half-Heusler GaPtTa / r²SCAN / vibrational Helmholtz free energy at 50 K 29 meV per atom / vibrational Helmholtz free energy at 100 K 26 meV per atom / vibrational Helmholtz free energy at 200 K 7 meV per atom / vibrational Helmholtz free energy at 298 K -23 meV per atom / vibrational Helmholtz free energy at 600 K -158 meV per atom / vibrational Helmholtz free energy at 1000 K -396 meV per atom
Ba4ZrSe6 (R-3c) / r2SCAN+rVV10 / vibrational Helmholtz free energy at 50 K 20 meV per atom / vibrational Helmholtz free energy at 100 K 13 meV per atom / vibrational Helmholtz free energy at 200 K -14 meV per atom / vibrational Helmholtz free energy at 298 K -53 meV per atom / vibrational Helmholtz free energy at 600 K -217 meV per atom / vibrational Helmholtz free energy at 1000 K -494 meV per atom
Sr5Sb3 (P63/mcm) / r2SCAN+rVV10 / vibrational Helmholtz free energy at 50 K 16 meV per atom / vibrational Helmholtz free energy at 100 K 9 meV per atom / vibrational Helmholtz free energy at 200 K -22 meV per atom / vibrational Helmholtz free energy at 298 K -64 meV per atom / vibrational Helmholtz free energy at 600 K -239 meV per atom / vibrational Helmholtz free energy at 1000 K -531 meV per atom
hexagonal close-packed lutecium / r²SCAN / vibrational Helmholtz free energy at 50 K 14 meV per atom / vibrational Helmholtz free energy at 100 K 6 meV per atom / vibrational Helmholtz free energy at 200 K -26 meV per atom / vibrational Helmholtz free energy at 298 K -70 meV per atom / vibrational Helmholtz free energy at 600 K -251 meV per atom / vibrational Helmholtz free energy at 1000 K -551 meV per atom
Gd3InN (Pm-3m) / r²SCAN / vibrational Helmholtz free energy at 50 K 27 meV per atom / vibrational Helmholtz free energy at 100 K 21 meV per atom / vibrational Helmholtz free energy at 200 K -3 meV per atom / vibrational Helmholtz free energy at 298 K -39 meV per atom / vibrational Helmholtz free energy at 600 K -190 meV per atom / vibrational Helmholtz free energy at 1000 K -450 meV per atom
Bi2SmO4I (P4/mmm) / r²SCAN / vibrational Helmholtz free energy at 50 K 44 meV per atom / vibrational Helmholtz free energy at 100 K 40 meV per atom / vibrational Helmholtz free energy at 200 K 23 meV per atom / vibrational Helmholtz free energy at 298 K -3 meV per atom / vibrational Helmholtz free energy at 600 K -124 meV per atom / vibrational Helmholtz free energy at 1000 K -342 meV per atom
C14H24Cl12MnN8Nb6 (Fm-3m) / r2SCAN+rVV10 / vibrational Helmholtz free energy at 50 K 169 meV per atom / vibrational Helmholtz free energy at 100 K 167 meV per atom / vibrational Helmholtz free energy at 200 K 158 meV per atom / vibrational Helmholtz free energy at 298 K 144 meV per atom / vibrational Helmholtz free energy at 600 K 73 meV per atom / vibrational Helmholtz free energy at 1000 K -64 meV per atom
Hf4C3 (R-3m) / r²SCAN / vibrational Helmholtz free energy at 50 K 61 meV per atom / vibrational Helmholtz free energy at 100 K 59 meV per atom / vibrational Helmholtz free energy at 200 K 47 meV per atom / vibrational Helmholtz free energy at 298 K 27 meV per atom / vibrational Helmholtz free energy at 600 K -70 meV per atom / vibrational Helmholtz free energy at 1000 K -255 meV per atom
CdGeAsP (I2_12_12_1) / r²SCAN / vibrational Helmholtz free energy at 50 K 34 meV per atom / vibrational Helmholtz free energy at 100 K 30 meV per atom / vibrational Helmholtz free energy at 200 K 10 meV per atom / vibrational Helmholtz free energy at 298 K -19 meV per atom / vibrational Helmholtz free energy at 600 K -152 meV per atom / vibrational Helmholtz free energy at 1000 K -388 meV per atom
CrInSbO6 (P4_2nm) / r2SCAN+U / vibrational Helmholtz free energy at 50 K 71 meV per atom / vibrational Helmholtz free energy at 100 K 70 meV per atom / vibrational Helmholtz free energy at 200 K 63 meV per atom / vibrational Helmholtz free energy at 298 K 49 meV per atom / vibrational Helmholtz free energy at 600 K -30 meV per atom / vibrational Helmholtz free energy at 1000 K -189 meV per atom
VInMnF6 (C2) / r2SCAN+U / vibrational Helmholtz free energy at 50 K 43 meV per atom / vibrational Helmholtz free energy at 100 K 39 meV per atom / vibrational Helmholtz free energy at 200 K 21 meV per atom / vibrational Helmholtz free energy at 298 K -6 meV per atom / vibrational Helmholtz free energy at 600 K -130 meV per atom / vibrational Helmholtz free energy at 1000 K -352 meV per atom
melilite-type Be2Y2GeO7 / r²SCAN / vibrational Helmholtz free energy at 50 K 84 meV per atom / vibrational Helmholtz free energy at 100 K 83 meV per atom / vibrational Helmholtz free energy at 200 K 76 meV per atom / vibrational Helmholtz free energy at 298 K 64 meV per atom / vibrational Helmholtz free energy at 600 K -8 meV per atom / vibrational Helmholtz free energy at 1000 K -156 meV per atom
SD-Li2PO2N / r²SCAN / vibrational Helmholtz free energy at 50 K 97 meV per atom / vibrational Helmholtz free energy at 100 K 97 meV per atom / vibrational Helmholtz free energy at 200 K 93 meV per atom / vibrational Helmholtz free energy at 298 K 83 meV per atom / vibrational Helmholtz free energy at 600 K 24 meV per atom / vibrational Helmholtz free energy at 1000 K -105 meV per atom
CoTiTeO6 (P-31c) / r2SCAN+U / vibrational Helmholtz free energy at 50 K 73 meV per atom / vibrational Helmholtz free energy at 100 K 72 meV per atom / vibrational Helmholtz free energy at 200 K 65 meV per atom / vibrational Helmholtz free energy at 298 K 51 meV per atom / vibrational Helmholtz free energy at 600 K -27 meV per atom / vibrational Helmholtz free energy at 1000 K -185 meV per atom
CdHg2S3 (Cmc2_1) / r2SCAN+rVV10 / vibrational Helmholtz free energy at 50 K 27 meV per atom / vibrational Helmholtz free energy at 100 K 19 meV per atom / vibrational Helmholtz free energy at 200 K -9 meV per atom / vibrational Helmholtz free energy at 298 K -48 meV per atom / vibrational Helmholtz free energy at 600 K -209 meV per atom / vibrational Helmholtz free energy at 1000 K -482 meV per atom
barium dioxide (C2/c) / r²SCAN / vibrational Helmholtz free energy at 50 K 47 meV per atom / vibrational Helmholtz free energy at 100 K 43 meV per atom / vibrational Helmholtz free energy at 200 K 26 meV per atom / vibrational Helmholtz free energy at 298 K -1 meV per atom / vibrational Helmholtz free energy at 600 K -123 meV per atom / vibrational Helmholtz free energy at 1000 K -342 meV per atom
PdCrSbO6 (P42nm) / r2SCAN+U / vibrational Helmholtz free energy at 50 K 77 meV per atom / vibrational Helmholtz free energy at 100 K 76 meV per atom / vibrational Helmholtz free energy at 200 K 70 meV per atom / vibrational Helmholtz free energy at 298 K 57 meV per atom / vibrational Helmholtz free energy at 600 K -16 meV per atom / vibrational Helmholtz free energy at 1000 K -167 meV per atom
ZnHg2S3 (Cmc2_1) / r²SCAN / vibrational Helmholtz free energy at 50 K 29 meV per atom / vibrational Helmholtz free energy at 100 K 22 meV per atom / vibrational Helmholtz free energy at 200 K -3 meV per atom / vibrational Helmholtz free energy at 298 K -39 meV per atom / vibrational Helmholtz free energy at 600 K -190 meV per atom / vibrational Helmholtz free energy at 1000 K -451 meV per atom
Cs2Li2SiO4 (P-1) / r²SCAN / vibrational Helmholtz free energy at 50 K 67 meV per atom / vibrational Helmholtz free energy at 100 K 64 meV per atom / vibrational Helmholtz free energy at 200 K 50 meV per atom / vibrational Helmholtz free energy at 298 K 30 meV per atom / vibrational Helmholtz free energy at 600 K -70 meV per atom / vibrational Helmholtz free energy at 1000 K -256 meV per atom
ordered Mg0.5Hg0.5S (P3m1) / r²SCAN / vibrational Helmholtz free energy at 50 K 35 meV per atom / vibrational Helmholtz free energy at 100 K 29 meV per atom / vibrational Helmholtz free energy at 200 K 8 meV per atom / vibrational Helmholtz free energy at 298 K -23 meV per atom / vibrational Helmholtz free energy at 600 K -161 meV per atom / vibrational Helmholtz free energy at 1000 K -402 meV per atom
tetrapotassium cadmium hexachloride (R-3c) / r2SCAN+rVV10 / vibrational Helmholtz free energy at 50 K 23 meV per atom / vibrational Helmholtz free energy at 100 K 17 meV per atom / vibrational Helmholtz free energy at 200 K -7 meV per atom / vibrational Helmholtz free energy at 298 K -43 meV per atom / vibrational Helmholtz free energy at 600 K -198 meV per atom / vibrational Helmholtz free energy at 1000 K -463 meV per atom
GaCuCl4 (P-42c) / r²SCAN / vibrational Helmholtz free energy at 50 K 30 meV per atom / vibrational Helmholtz free energy at 100 K 24 meV per atom / vibrational Helmholtz free energy at 200 K 0.0 meV per atom / vibrational Helmholtz free energy at 298 K -34 meV per atom / vibrational Helmholtz free energy at 600 K -182 meV per atom / vibrational Helmholtz free energy at 1000 K -437 meV per atom
olivine-type EuNaGeO4 / r²SCAN / vibrational Helmholtz free energy at 50 K 61 meV per atom / vibrational Helmholtz free energy at 100 K 59 meV per atom / vibrational Helmholtz free energy at 200 K 48 meV per atom / vibrational Helmholtz free energy at 298 K 29 meV per atom / vibrational Helmholtz free energy at 600 K -66 meV per atom / vibrational Helmholtz free energy at 1000 K -248 meV per atom
lithium zinc orthogermanate (Pmn2_1) / r²SCAN / vibrational Helmholtz free energy at 50 K 75 meV per atom / vibrational Helmholtz free energy at 100 K 74 meV per atom / vibrational Helmholtz free energy at 200 K 67 meV per atom / vibrational Helmholtz free energy at 298 K 54 meV per atom / vibrational Helmholtz free energy at 600 K -22 meV per atom / vibrational Helmholtz free energy at 1000 K -177 meV per atom
CdCoAsO5H (Pnma) / r2SCAN+U / vibrational Helmholtz free energy at 50 K 94 meV per atom / vibrational Helmholtz free energy at 100 K 92 meV per atom / vibrational Helmholtz free energy at 200 K 81 meV per atom / vibrational Helmholtz free energy at 298 K 64 meV per atom / vibrational Helmholtz free energy at 600 K -23 meV per atom / vibrational Helmholtz free energy at 1000 K -190 meV per atom
Rb2SeO4 (Pnma) / r²SCAN / vibrational Helmholtz free energy at 50 K 55 meV per atom / vibrational Helmholtz free energy at 100 K 50 meV per atom / vibrational Helmholtz free energy at 200 K 30 meV per atom / vibrational Helmholtz free energy at 298 K 2 meV per atom / vibrational Helmholtz free energy at 600 K -123 meV per atom / vibrational Helmholtz free energy at 1000 K -344 meV per atom
Ag2Y (I4/mmm) / r²SCAN / vibrational Helmholtz free energy at 50 K 19 meV per atom / vibrational Helmholtz free energy at 100 K 12 meV per atom / vibrational Helmholtz free energy at 200 K -16 meV per atom / vibrational Helmholtz free energy at 298 K -56 meV per atom / vibrational Helmholtz free energy at 600 K -222 meV per atom / vibrational Helmholtz free energy at 1000 K -503 meV per atom
yttrium molybdate (Pba2) / r²SCAN / vibrational Helmholtz free energy at 50 K 70 meV per atom / vibrational Helmholtz free energy at 100 K 68 meV per atom / vibrational Helmholtz free energy at 200 K 56 meV per atom / vibrational Helmholtz free energy at 298 K 37 meV per atom / vibrational Helmholtz free energy at 600 K -58 meV per atom / vibrational Helmholtz free energy at 1000 K -237 meV per atom
copper(II) tungstate (P-1) / r²SCAN / vibrational Helmholtz free energy at 50 K 71 meV per atom / vibrational Helmholtz free energy at 100 K 69 meV per atom / vibrational Helmholtz free energy at 200 K 59 meV per atom / vibrational Helmholtz free energy at 298 K 42 meV per atom / vibrational Helmholtz free energy at 600 K -46 meV per atom / vibrational Helmholtz free energy at 1000 K -217 meV per atom
NbCu2AgSe4 (P-42m) / r2SCAN+rVV10 / vibrational Helmholtz free energy at 50 K 28 meV per atom / vibrational Helmholtz free energy at 100 K 23 meV per atom / vibrational Helmholtz free energy at 200 K 1 meV per atom / vibrational Helmholtz free energy at 298 K -33 meV per atom / vibrational Helmholtz free energy at 600 K -178 meV per atom / vibrational Helmholtz free energy at 1000 K -429 meV per atom
tetragonal sodium tetrahydroborate (P4_2/nmc) / r²SCAN / vibrational Helmholtz free energy at 50 K 183 meV per atom / vibrational Helmholtz free energy at 100 K 182 meV per atom / vibrational Helmholtz free energy at 200 K 175 meV per atom / vibrational Helmholtz free energy at 298 K 163 meV per atom / vibrational Helmholtz free energy at 600 K 103 meV per atom / vibrational Helmholtz free energy at 1000 K -15 meV per atom
ordered Mg0.75Hg0.25O (Pmn2_1) / r²SCAN / vibrational Helmholtz free energy at 50 K 65 meV per atom / vibrational Helmholtz free energy at 100 K 63 meV per atom / vibrational Helmholtz free energy at 200 K 53 meV per atom / vibrational Helmholtz free energy at 298 K 36 meV per atom / vibrational Helmholtz free energy at 600 K -52 meV per atom / vibrational Helmholtz free energy at 1000 K -224 meV per atom